Simulation summary

We ran OFR2 on the point defect Rh_{Yb} (q = 0) in YbRh₂ (Fd-3m, No. 227) (supercell of 24 atoms) (remark: doubtful; 4f moments left out) and found that its total magnetization of the cell is 0.919 μB. When the point defect Ba_{La} in monoclinic lanthanum tantalate (substitution level 1/4) is calculated with r²SCAN, the total magnetization of the cell is 1 μB and the maximum local spin moment is 0.584 μB. We ran PBEsol on the point defect In_{Be} in ordered BeZnS₀.₅Te₁.₅ (P-4m2, No. 115) (substitution level 1/8) (remark: doubtful) and found that its total magnetization of the cell is 0.090 μB and its maximum local spin moment is 0.016 μB. We ran r²SCAN on the point defect Pt_{Ag} in SrAgCrSe₃ (P2₁/m, No. 11) (substitution level 1/4) and found that its total magnetization of the cell is 11 μB and its maximum local spin moment is 3.086 μB. When the point defect Cd_{Tl} (site 1 of 2) in Tl₆SBr₄ (P4/mnc, No. 128) (substitution level 1/24) is calculated with r²SCAN+rVV10, the total magnetization of the cell is 1 μB and the maximum local spin moment is 0.225 μB. When Ta substituting for Hf in K2PbHfSe4 (P2/m) (1 in 4) is calculated with DD-RSH-CAM, the total magnetization of the cell is 1 μB and the maximum local spin moment is 0.714 μB. When the point defect v_{Cs} (q = 0) in Cs₂LiTlCl₆ (Fm-3m, No. 225) (supercell of 30 atoms) is calculated with RS-DDH (remark: doubtful), the total magnetization of the cell is 1 μB. We ran r²SCAN+rVV10 on the point defect W_{Mo} (site 1 of 2) in alpha-nickel molybdate (doped with 12.5% tungsten) and found that its total magnetization of the cell is 16 μB and its maximum local spin moment is 1.657 μB. When the point defect Te_{I} in NaH₂I (P2₁/m, No. 11) (substitution level 1/8) is calculated with rev-vdW-DF2, the total magnetization of the cell is 0.999 μB and the maximum local spin moment is 0.402 μB. When the point defect Liᵢ (q = 0) in Sc₂Br₂Cl (C2/m, No. 12) (supercell of 30 atoms) is calculated with r²SCAN+rVV10 (remark: doubtful), the total magnetization of the cell is 0.382 μB and the maximum local spin moment is 0.101 μB. We ran r²SCAN on Co substituting for Fe in Fe2TiO5 (C2/c) (1 in 8) and found that its total magnetization of the cell is 1 μB and its maximum local spin moment is 3.837 μB. When the point defect P_{S} in Hg₃SSeTe (Imm2, No. 44) (substitution level 1/5) is calculated with r²SCAN (remark: doubtful), the total magnetization of the cell is 0.499 μB and the maximum local spin moment is 0.085 μB.